At the r2SCAN+rVV10//rev-vdW-DF2 level, the surface reaction IrF6(ads) + Si(CH3)3(ads) → IrF5(ads) + SiF(CH3)3(ads) on Ir(111) (remark: this method puts whole depositions too far uphill) shows an energy of reaction with all species adsorbed separately of -1.34 eV.
According to r2SCAN+rVV10//rev-vdW-DF2, the reaction MoO(PhEt)* → Mo(PhEt)* + O* on Mo(110) (PhEt: ethylbenzene) (remark: this method puts whole depositions too far uphill) has an energy of reaction with all species adsorbed separately of -0.17 eV.
According to rev-vdW-DF2, the reaction Ru(cymene)(chd)* → Ru(chd)* + cymene* on Ru(10-15) (chd: 1,3-cyclohexadiene, cymene: p-cymene) (remark: this method puts whole depositions too far uphill) has an energy of reaction with all species adsorbed separately of -0.59 eV.
According to optB88-vdW//r2SCAN+rVV10, the reaction [C2H6N]* + MoO2Cl2 → Cl* + [C2H6N]MoO2Cl at a full inhibitor layer of (dimethylamino)trimethylsilane (bound by SiMe3(NMe2) → SiC3H9* + C2H6N*; 0.8 per nm²) on unpassivated a-HfO2 slab without adsorbates (1.19 nm² of surface per supercell) (remark: not checked against measurements; one patch of a glass that a learned potential made) has a reaction energy from the separated reactants to the separated products of -0.73 eV.